Calculated properties

GGA-PBEsol predicts that the band of the N-H stretch of hydrogen-bonded NH2 bonded to Hf and Si (one mode per cell) at the reacting site after the step N-H* + HfBr4 → N-HfBr3* + HBr on (0001) face of beta-Si₃N₄ carrying 6.0 NH₂ sites and 6.0 NH sites per nm² (computational cell 1.5 nm² in area) (remark: the product may have lower forms) has a bond length averaged over the stretching bonds of 1.051 Å.
GGA-PBEsol predicts that the band of the symmetric C-H stretch of CH3 bonded to Al (2 modes per cell) at the reacting site before the step O-H* + O-AlMe2* → (O)2AlMe* + CH4 (earlier: AlMe3 monomer binds at O-H and loses Me as CH4) on amorphous InGaZnO4 with 6.9 OH per nm² (1.2 nm² cell) (remark: one small patch, and a learned potential made the glass) has a bond length averaged over the stretching bonds of 1.107 Å.
rev-vdW-DF2 gives the band of the symmetric Co-Cl stretch of Cl bonded to three Co (mixed with the motion of the slab's own bonds; one mode per cell) at the reacting site after the step HfCl4 → HfCl3* + Cl* on bare Co(0001) (0.8 nm² cell) (remark: the product may have lower forms) a bond length averaged over the stretching bonds of 2.326 Å.
GGA-PBEsol predicts that the band of the O-H stretch of weakly hydrogen-bonded OH bonded to two Al (one mode per cell) at the reacting site after the step O-H* + MoOCl4 → O-MoOCl3* + HCl on hydroxyl-terminated α-Al₂O₃(0001) (15.3 μ-OH/nm²) (computational cell 1.4 nm² in area) (remark: the product may have lower forms) has a bond length averaged over the stretching bonds of 0.980 Å.
GGA-PBEsol predicts that the band of the Si-O stretch of O bonded to Hf and Si (mixed with the bend of OH bonded to Hf and Si; one mode per cell) at the reacting site after the step O-H* + HfCl4 → O-HfCl3* + HCl on α-quartz SiO2(10-10) with 7.6 vicinal silanols per nm² (1.3 nm² cell) (remark: the product may have lower forms) has a bond length averaged over the stretching bonds of 1.606 Å.
GGA-PBEsol predicts that the band of the symmetric Si-C stretch of CH3 bonded to Mo and Si (one mode per cell) at the reacting site before the step Cl* + SiMe3* → SiMe3Cl (earlier: SiMe3Cl dissociates at its bond to Cl) on clean Mo(110) (computational cell 1.1 nm² in area) has a bond length averaged over the stretching bonds of 1.919 Å.
GGA-PBEsol gives the band of the C-O stretch of O bonded to C and Ru (one mode per cell) at the reacting site after the step CoCp(CO)2 → Co(C5H5)(CO)* + CO* on clean Ru(0001) (computational cell 1.0 nm² in area) (remark: the product may have lower forms) a bond length averaged over the stretching bonds of 1.250 Å.
rev-vdW-DF2 gives the band of the Si-As stretch of AsH2 bonded to Si (mixed with the motion of the slab's own bonds; one mode per cell) at the reacting site after the step AsH3(g) → AsH2* + H* (at the two atoms of one dimer (bare Si and bare Sn)) on bare Si(001)-2×1 (computational cell 2.4 nm² in area) (remark: the product may have lower forms) a bond length averaged over the stretching bonds of 2.401 Å.
rev-vdW-DF2 gives the band of the O-H stretch of weakly hydrogen-bonded OH bonded to two Zr (2 modes per cell) at the reacting site after the step O-H* + HfCl4 → O-HfCl3* + HCl on hydroxylated monoclinic ZrO2(001), with 7.5 bridging OH per nm² (1.1 nm² cell) (remark: the product may have lower forms) a bond length averaged over the stretching bonds of 0.976 Å.
r2SCAN+rVV10 predicts that the band of the Si-O stretch of OH bonded to Si (mixed with the bend of OH bonded to Si; motion of the slab's own bonds; 9 modes per cell) at the reacting site after the step O-H* + HfCl4 → O-HfCl3* + HCl on 4H-SiC(0001) surface with each topmost Si atom terminated by one OH group (computational cell 1.0 nm² in area) (remark: an idealized termination; the product may have lower forms) has a bond length averaged over the stretching bonds of 1.645 Å, a bond-parallel Cartesian force constant k∥ between the two bonded atoms of 24.6 eV/Å² and a relative weight of the specified vibration in the band of 70 %.
GGA-PBEsol gives the band of the antisymmetric Hf-F stretch of F bonded to two Hf (one mode per cell) on amorphous HfO2 with 6.7 F per nm² (1.2 nm² cell) (remark: one small patch, and a learned potential made the glass) a bond length averaged over the stretching bonds of 2.121 Å.
rev-vdW-DF2 predicts that the band of the C-H stretch of CH3 bonded to N (the highest in wavenumber of 3 such; 2 modes per cell) at the reacting site before the step NMe2* + H* → HNMe2 (earlier: HNMe2 dissociates at a bond to H) on bare Ir(111) (1.0 nm² cell) has a bond length averaged over the stretching bonds of 1.106 Å.
rev-vdW-DF2 predicts that the band of the antisymmetric W-C stretch of C bonded to O and three W (one mode per cell) at the reacting site after the step Ru(dmbd)(CO)3 → Ru(dmbd)(CO)2* + CO* (dmbd = 2,3-dimethylbutadiene) on clean W(110) (computational cell 1.1 nm² in area) (remark: the product may have lower forms) has a bond length averaged over the stretching bonds of 2.088 Å.
r2SCAN+rVV10 gives the band of the Ti-F stretch of F bonded to Ti (one mode per cell) on fluorinated rutile TiO2(110), with 5.2 terminal F and 5.2 bridging F per nm² (computational cell 1.1 nm² in area) (remark: one of several forms of this termination) a bond length averaged over the stretching bonds of 1.754 Å and a bond-parallel Cartesian force constant k∥ between the two bonded atoms of 23.6 eV/Å².
rev-vdW-DF2 predicts that the band of the Si-H stretch of SiH bonded to two Ge and Si (2 modes per cell) at the reacting site before the step H* + H* → H2(g) (at the two atoms of one dimer (Si-H and Si-H)) on otherwise clean Si0.25Ge0.75(001)-2×1 (computational cell 2.5 nm² in area) has a bond length averaged over the stretching bonds of 1.506 Å.
GGA-PBEsol gives the band of the antisymmetric La-O stretch of O bonded to Hf and three La (mixed with the Hf-O stretch of OH bonded to Hf and two La; skeletal bend at La bonded to eight O; one mode per cell) at the reacting site after the step O-H* + HfCl4 → O-HfCl3* + HCl on hydroxylated hexagonal La₂O₃(0001) at a coverage of 10.0 OH per nm² (computational cell 1.2 nm² in area) (remark: one of several forms of this termination; the product may have lower forms) a bond length averaged over the stretching bonds of 2.489 Å.